Computed values

Ba2Te2SeS [P1] / r2SCAN / lowest optical phonon at the zone centre (negative if imaginary) 34.62 cm⁻¹
MgBe2Zn2Te5 [R3m] / DD-r2SCANH / calculated smallest direct gap 3.201 eV
Ag2ZnSiS2Te2 [C2] / HSE06 / calculated band gap 1.64 eV
Mg2CdP2 [P3m1], lattice parameters set to Mg2ZnP2 values / MN15 / calculated band gap 3.03 eV